At the DFT-r2SCAN level, CoRh$_4$Ti$_5$ (P4/mmm, No. 123) shows a frequency of the lowest Γ-point optical mode (negative values denote imaginary frequencies) of 53.65 1/cm.

According to DFT-PBEsol, AlRh$_2$NiC (P4/mmm, No. 123) has a formation energy per atom of -0.3 eV atom⁻¹.

At the DFT-r2SCAN level, CaY$_2$AlO (P4/mmm, No. 123) shows a lattice parameter a of 4.750 Å, a unit cell dimension c of 4.712 Å, a density of 4.074 g/cm3 and an average nearest-neighbour interatomic distance of 2.562 Å.

At the DFT-HSE06 level, Ga2Al2TeSe5 (P1) shows a formation energy per atom of -0.8 eV atom⁻¹.